Calculated properties

Compound & Symmetry & Functional & Result \\
\hline
LaRh2P2 & I4/mmm & DFT-r2SCAN & volume 17 Å³ per atom \\
Ge2SeS & Pmc21 & HSEsol & total magnetic moment per atom 0.0 μB/atom \\
Li$_{9}$C$_{4}$N$_{11}$ & I$\bar{4}$ & DFT-r2SCAN & volume 12 Å³ per atom \\
AlF$_{3}$ & C2/c & DFT-HSE06 & total magnetic moment per atom 0.0 μB/atom \\